Simulation summary

When an interstitial nitrogen atom next to an interstitial hydrogen atom in m-HfO2 (N↑ − N↓ equivalent to 1 μB at q = +1 and 0 μB at q = 0, higher-lying local minimum at q = +1) is calculated with HISS (remark: one charge is never the lowest (negative U); the host also self-traps holes; such values missed their lab check), the vertical optical emission energy, defect to valence band, charge 0 before capture is 0.26 eV and the vertical optical transition energy for hole ionization at q = +1 is 3.87 eV.